DFT results

- DyAuIn (space group P-62m): r2SCAN (remark: 4f levels left out) computed E<sub>g</sub> 0.0 eV